First-principles data

silanol-terminated SiO2 (α-cristobalite, (101) face) with 4.9 single ≡Si–OH sites per nm², C atom (in CH4GaO; bonded to 3 H and Ga) of the adsorbed product of the step O-GaMe2* + H2O → O-GaMe(OH)* + CH4 (earlier: GaMe3 binds at O-H and loses Me as CH4), adsorbed at an areal density of 0.61/nm² by r²SCAN+rVV10 (remark: the product may have lower forms) → C–H bond length 1.09 Å, C–Ga bond length 1.93 Å, height relative to the topmost heavy atom of the surface before adsorption 2.2 Å